## Ir2Be3 in I4/mmm
DFT (PBEsol) results
net magnetic moment μ: 0.00 μB/atom

## Sr4Bi3PaO12 in P-1
r2SCAN meta-GGA results
net magnetic moment μ: 0.00 μB/atom